DFT results

GLLB-SC run on CdHgMg₄S₄Se₂ in Pm, No. 6 finished: electron effective mass = 0.21 m_e
DFT (r2SCAN) run on Li2CuPS4 in Aem2 (remark: doubtful) finished: electron effective mass = 1.24 m_e
rVV10 run on Hf3S4Se2 in P31m finished: electron effective mass = 0.59 m_e
MS0 run on ZrSnSSe₃ in Pm, No. 6, two-dimensional (2D) nanosheet, 2 layers finished: electron effective mass = 0.64 m_e